Task: estimate the DFT-r2SCAN result for ScZn5 in F-43m, No. 216.
Answer: DOS near E_F (about ±0.2 eV) 0.397 states/eV per atom

Task: estimate the WC result for CuAg3 in Pm-3m, No. 221 (using the PdAg3 cell parameters).
Answer: DOS near E_F (about ±0.2 eV) 0.269 states/eV per atom

Task: estimate the DFT (LDA) result for V2Co in I4/mcm.
Answer: DOS near E_F (about ±0.2 eV) 1.064 states/eV per atom

Task: estimate the DFT-r2SCAN result for W2IrPt in Pmmm.
Answer: DOS near E_F (about ±0.2 eV) 0.530 states/eV per atom, ⟨v_F⟩ 5.007 10⁵ m/s, polarization-averaged intraband plasma energy 5.848 eV, direction-averaged ρλ 9.832 10⁻¹⁶ Ω m² and relative energy vs. the Pmm2 polymorph 37.15 meV per atom

Q: What does rev-vdW-DF2 give for ZrAu2Ga in Fm-3m, No. 225 (using the ZrCu2Ga cell parameters)?
A: The DOS near E_F (about ±0.2 eV) is 0.297 states/eV per atom.

Task: estimate the optB86b-vdW+U result for Eu2Rh4AsP3 in Amm2 (remark: doubtful).
Answer: DOS near E_F (about ±0.2 eV) 0.572 states/eV per atom

Q: What does DFT-HSE06 give for BaRh3B2 in P6/mmm, No. 191?
A: The DOS near E_F (about ±0.2 eV) is 0.235 states/eV per atom, the Voigt–Reuss–Hill shear modulus is 106.4 GPa, the Hill-averaged Young's modulus is 269.7 GPa, the elastic stiffness constant C11 is 343.0 GPa, the elastic stiffness constant C12 is 131.1 GPa and the elastic stiffness constant C13 is 91.18 GPa.

Q: What does DFT (LDA) give for Ti2Al in P-62m?
A: The DOS near E_F (about ±0.2 eV) is 0.755 states/eV per atom.

Task: estimate the DFT-r2SCAN result for LaCo2B2 in I4/mmm (-1% biaxial strain in the (001) plane).
Answer: DOS near E_F (about ±0.2 eV) 0.427 states/eV per atom, polarization-averaged intraband plasma energy 3.899 eV, free-carrier plasma energy in the ab plane 3.671 eV, bare c-axis plasma frequency ω_p,c 4.320 eV, direction-averaged ρλ 14.19 10⁻¹⁶ Ω m² and product of resistivity and electron mean free path in the ab plane 15.75 10⁻¹⁶ Ω m²

Task: estimate the mBEEF result for W2Ru3Al in P4/mmm.
Answer: DOS near E_F (about ±0.2 eV) 0.761 states/eV per atom

Task: estimate the DFT (LDA) result for rhombohedral Bi in R-3m (+1.5% uniaxial strain along [1-100]).
Answer: DOS near E_F (about ±0.2 eV) 0.105 states/eV per atom, strain energy per atom 1.342 meV per atom and σ_uniaxial (tensile > 0) 0.804 GPa

Task: estimate the DFT (LDA) result for VNbC2 in Pmm2, No. 25.
Answer: DOS near E_F (about ±0.2 eV) 0.956 states/eV per atom and ⟨v_F⟩ 2.660 10⁵ m/s

Q: What does AM05 give for TiAlO3 in R-3, No. 148?
A: The DOS near E_F (about ±0.2 eV) is 0.398 states/eV per atom, the DOS spin polarization near E_F is 96.23 % and the largest local spin magnetic moment μ_spin is 0.864 μB.

Q: What does DFT-r2SCAN give for Sc2Co in I4/mcm, No. 140?
A: The DOS near E_F (about ±0.2 eV) is 1.111 states/eV per atom.

Q: What does DFT-r2SCAN give for Gd2BiO2 in I4/mmm (-0.5% uniaxial strain along [001])?
A: The DOS near E_F (about ±0.2 eV) is 0.127 states/eV per atom, the DOS spin polarization near E_F is -3.10 %, the largest local spin magnetic moment μ_spin is 6.913 μB, the strain energy per atom is 0.179 meV per atom and the σ_uniaxial (tensile > 0) is -0.520 GPa.

Task: estimate the DFT-r2SCAN result for La2AgIn3 in P3m1 (at 6 GPa).
Answer: DOS near E_F (about ±0.2 eV) 0.173 states/eV per atom

Task: estimate the rVV10 result for LuY4 in I4/m, No. 87 (using the LaY4 cell parameters).
Answer: DOS near E_F (about ±0.2 eV) 1.789 states/eV per atom

Q: What does DFT-r2SCAN give for VRhSb in F-43m, No. 216 (at a pressure of 2.5 GPa)?
A: The DOS near E_F (about ±0.2 eV) is 0.686 states/eV per atom, the ⟨v_F⟩ is 2.007 10⁵ m/s, the DOS spin polarization near E_F is 99.76 % and the largest local spin magnetic moment μ_spin is 1.248 μB.

Q: What does DFT-PBEsol give for In3Al2P2Bi3 in R3m, No. 160?
A: The DOS near E_F (about ±0.2 eV) is 0.137 states/eV per atom.

Q: What does HSE03 give for ScZr3Ge2 in P-4m2, No. 115?
A: The DOS near E_F (about ±0.2 eV) is 0.662 states/eV per atom.

Q: What does LDA (VWN) give for tricopper silicide in P4/mmm, No. 123 (using the Ru3Si cell parameters)?
A: The DOS near E_F (about ±0.2 eV) is 0.294 states/eV per atom and the ⟨v_F⟩ is 8.364 10⁵ m/s.

Task: estimate the r²SCAN+rVV10 result for Ge9C in R3m, No. 160 (under uniaxial strain of -1.6% in the [0001] direction).
Answer: DOS near E_F (about ±0.2 eV) 0.066 states/eV per atom, strain energy per atom 2.959 meV per atom and σ_uniaxial (tensile > 0) -2.907 GPa

Q: What does HISS give for Y2ZrAl6 in P6/mmm, No. 191 (using the Sc2ZrAl6 cell parameters)?
A: The DOS near E_F (about ±0.2 eV) is 0.242 states/eV per atom.

Q: What does DFT-HSE06 give for CoMn8 in I4/mmm, No. 139 (remark: not the ground state; doubtful)?
A: The DOS near E_F (about ±0.2 eV) is 0.744 states/eV per atom.